Calculated properties

Formula  Symmetry  System  lab value  Theory  Remark  Result
CrN  I4/mmm  -  CrN (phase not stated): ordered moment 2.4 μB (for Cr, 77 K)  revPBE  -  DOS near EF (about ±0.4 eV) 0.462 states/eV per atom; largest local magnetic moment (spin contribution) 2.431 μB
MoO9ReW  P2/m  constrained to the CrWMoO9 lattice  -  revTPSS  -  DOS near EF (about ±0.4 eV) 0.119 states/eV per atom
Hf2NbN3  Cmmm  -  -  DFT (PBEsol)  doubtful  DOS near EF (about ±0.4 eV) 0.378 states/eV per atom
AlB2N6Sc3  Amm2  -  -  r2SCAN meta-GGA  -  DOS near EF (about ±0.4 eV) 0.129 states/eV per atom